Computed values

Compound & Symmetry & Method & Remark & Result \\
\hline
ordered Mg$_{1.5}$Zn$_{0.5}$GeO$_{4}$ & R$\bar{3}$m & GAM & - & orientationally averaged electronic relative permittivity ε$_{r}$,∞ 3.449; mean long-wavelength refractive index 1.857; birefringence (n$_{e}$ − n$_{o}$) -0.031 \\
YHBrI & P6$_{3}$mc & DFT (LDA) & - & orientationally averaged electronic relative permittivity ε$_{r}$,∞ 5.032; mean long-wavelength refractive index 2.243; birefringence (n$_{e}$ − n$_{o}$) -0.345 \\
Rb$_{4}$CdP$_{2}$ (rubidium cadmium phosphide) & R$\bar{3}$m & DFT-PBEsol & doubtful & orientationally averaged electronic relative permittivity ε$_{r}$,∞ 5.038; mean long-wavelength refractive index 2.245 \\
La$_{7}$LuSi$_{8}$O$_{28}$ & P1 & DFT-PBEsol & - & orientationally averaged electronic relative permittivity ε$_{r}$,∞ 3.625; mean long-wavelength refractive index 1.904 \\